According to r²SCAN, Ir3ZnB2 (space group Pmma) has a N(E_F) with SOC of 0.29 per eV per atom and a binding energy per atom relative to free atoms (SOC included) of 5.77 eV per atom.

According to r²SCAN+rVV10, Rb2Y2NpSe6 (space group C2/m) has an elastic tensor component C46 of 6.3 GPa.